rev-vdW-DF2 predicts that the reaction SiH* → H* + Si* on Si-terminated tetragonal MoSi2(112) (remark: the saddle is mainly another motion than the bond's breaking) has a Si-H distance in the transition state (breaking bond) of 1.57 Å, a magnitude of the transition state's imaginary frequency (rigid slab) of 547 cm-1, a net Bader charge on the adsorbate in the transition state of -0.14 e and a zero-point correction to the forward barrier of -0.05 eV.